Formula & Space group & Theory & Mixing energy relative to CdHgZn$_{2}$P$_{2}$Br$_{2}$ and CdHgZn$_{2}$P$_{2}$Cl$_{2}$ in the Pmm2 structure [meV/atom] \\
\hline
Cd$_{2}$Hg$_{2}$Zn$_{4}$P$_{4}$BrCl$_{3}$ & Fmm2 & DFT (PBEsol) & 0.050 \\